DFT results

Formula  System  Functional  DOS near E_F (about ±0.2 eV) [states/eV per atom]
SrAlGe  (11-20) film, about 11 Å thick (on the ordered crystal's own axes), with Zn for the outermost Al  r2SCAN meta-GGA  0.397